Simulation summary

Within PBEsol, the band of the Ge-Si stretch of SiH3 bonded to Ge (mixed with the motion of the slab's own bonds; one mode per cell) at the reacting site after the step Si2H6(g) → SiH3* + SiH3* (at neighbouring atoms of two dimers in one row (bare Si and bare Ge)) on Si(001)-2×1 with all other surface sites capped by H (supercell cross-section 2.4 nm²) (remark: not checked against measurements; the product may have lower forms; less sure, as it couples to atoms that were held; rough, from few k-points) is found to have an integrated IR absorption intensity per cell, summed over both in-plane polarisations of 0.5 km/mol. The band of the O-H stretch of weakly hydrogen-bonded OH bonded to Si (3 modes per cell) at the reacting site before the step O-H* + Si(nPr)(OMe)3 → O-Si(nPr)(OMe)2* + MeOH on (101)-oriented alpha-cristobalite SiO2 with 4.9 Q3 Si-OH surface sites per nm² (supercell cross-section 1.6 nm²) was studied in rev-vdW-DF2 (remark: not checked against measurements), where its absolute IR intensity A per cell (E-field perpendicular to the surface) equals 50 km/mol. The band of the Ge-H stretch of GeH bonded to three Ge (one mode per cell) at the reacting site before the step GeH3(g) + H* → GeH4(g) (at a surface Ge atom) on H-covered Ge(111) surface (supercell cross-section 1.2 nm²) was studied in r2SCAN+rVV10 (remark: not checked against measurements; this method's intensities are noisy on Si and Ge, and weak ones by twofold or more), where its absolute IR intensity A per cell (E-field perpendicular to the surface) equals 27 km/mol. The band of the C-H stretch of CH2 bonded to C and N (the highest in wavenumber of 3 such; 2 modes per cell) at the reacting site after the step Hf(NEtMe)4 → Hf(NEtMe)3* + NEtMe* on bare β-Si3N4(0001) (1.5 nm² cell) was studied in r2SCAN+rVV10 (remark: not checked against measurements; the product may have lower forms), where its absolute IR intensity A per cell (E-field perpendicular to the surface) equals 0.8 km/mol.